First-principles data

[r2SCAN on r2SCAN+rVV10 geometries] (0001)-oriented wurtzite-phase ZnO, surface-hydroxylated to 5.6 bridging OH groups/nm², surface Zn atom (bonded to 3 O, and to O of the adsorbate; 1.3 Å below the adsorbate-free surface's top heavy atom; one of 2 alike) beside intact adsorbed CO2, coverage 0.92 per nm² (remark: the slab has an unscreened polarization field; a bond of the surface opens): Bader atomic charge q(Zn) in the electronic ground state = 1.29 e, Bader charge on Zn in the core-hole state, including the charge of the hole = 1.88 e, highest minus lowest initial-state Zn 2p3/2 core-level shift (CLS) among like atoms = 0.08 eV